First-principles data

Cl-covered monoclinic HfO2(-111), 9.2 Cl atoms/nm², top Hf atom (originally bonded to 4 O and 3 Cl) carrying 1 SCH3 (the surface has 1 Cl fewer), 1.31 nm² cell / r2SCAN+rVV10 (remark: includes the strain of a crowded layer) / net Bader charge on the Hf atom 2.46 e / sum of the Bader charges of the ligands -0.53 e / Δz of the Hf atom (positive outward) 2.49 Å / length of the shortest bond between Hf and a surface atom 2.06 Å / CN of Hf to the surface (remaining bonds, excluding ligands) 3